bare copper(111), reaction Hf(MeCp)2Me(OMe) → Hf(MeCp)2(OMe)* + Me* (Hf(MeCp)2Me(OMe) = methoxo(methyl)bis(methylcyclopentadienyl)hafnium) at a full inhibitor layer of acetic acid (bound by AcOH → C2H3O2* + ½ H2; 6.7 per nm²), less one molecule per cell,, 1.48 nm² cell; r2SCAN+rVV10 (remark: an unconfirmed saddle; the inhibitors move aside, over an unknown barrier); q_B(reacting Cu, TS) from Bader charge analysis 0.17 e; q_B(reacting Hf, TS) from Bader charge analysis 2.13 e; q_B(reacting C, TS) from Bader charge analysis -0.36 e
Cu₂O(100) surface bearing 5.6 bridging OH groups per nm², representing the native oxide of copper, reaction BuPO3H2 → O2P(OH)Bu* + H* (by O-H scission; BuPO3H2 = butylphosphonic acid), 1.43 nm² cell; r2SCAN+rVV10; q_B(reacting Cu, TS) from Bader charge analysis 0.52 e; q_B(reacting H, TS) from Bader charge analysis 0.66 e